DFT results

[HSE06@PBE] ordered Hf0.5Zr0.5O2 [Cmmm, #65], at 12 GPa: calculated band gap = 5.83 eV
[PBEsol0] Mg2 O6 Si1 Ti1 [R3, #146]: calculated band gap = 5.97 eV
[DFT-LDA] Ge1 Hf1 O4 [Cmmm, #65]: calculated band gap = 1.38 eV
[GLLB-SC] ordered Ba0.5Sr0.5Hf0.5Ti0.5O3 [Pmm2, #25], -4.5% biaxial strain parallel to (001), zero out-of-plane strain: calculated band gap = 5.28 eV